DFT results

## N substituting for O near the a-Al₂O₃/a-InGaZn₄O₇ interface, d = 6.4 Å from interface 1 into a-InGaZn₄O₇, first shell 1 Ga / 1 In / 2 Zn
HSE06 results
remark: one site in one model; a metastable level; includes a wider rearrangement of the stack; not converged with the cell's size; this method missed its lab check; includes rebonding
vertical level above valence band of amorphous InGaZn4O7 (charge +2 to +3): -0.10 eV
relaxation energy after the vertical transition (charge +2 to +3): 1.31 eV
mass-weighted displacement ΔQ between the charge states (+3/+2): 10.2 amu^½ Å